Calculated properties

We ran PBEsol on Ru4Zr2HfGe2Si2 (No. 71) and found that its E_form is -0.8 eV/atom.
We ran r2SCAN+rVV10 on Pb5S2I6 (No. 12) and found that its E_form is -0.9 eV/atom.
When Al4CdP4S (No. 160) is calculated with SCAN (remark: doubtful: it includes the strain energy of another functional's geometry), the E_form is -0.8 eV/atom.
When LiCoF4 (Cmmm) is calculated with LDA (remark: not the ground state; doubtful: it includes the strain energy of another functional's geometry), the E_form is -2.4 eV/atom.
We ran HSE06 on Mg3Cd3S2Te4 (No. 156) and found that its E_form is -0.9 eV/atom.
We ran PBEsol on YMgNO (No. 29) and found that its E_form is -2.2 eV/atom.
We ran r2SCAN on MoRu4Co3 intermetallic (No. 35) and found that its E_form is 0.1 eV/atom.
When strontium nickel sulfide (SrNiS3) (No. 194) is calculated with MS2 (remark: doubtful: it includes the strain energy of another functional's geometry), the E_form is -1.0 eV/atom.